Computed values

Ag3RbTeSe in P3m1, no. 156; HSE; theoretical band gap 2.54 eV
Sn2CdZnP2As2 in C2, no. 5, +3% strain applied along the [001] axis; MS1; theoretical band gap 0.29 eV
CdAgCuGeTe4 in I-4, no. 82; HSE; theoretical band gap 0.62 eV
AuTa in Cmme, no. 67, pressurized to 5 GPa; GGA-PBEsol; theoretical band gap 0.00 eV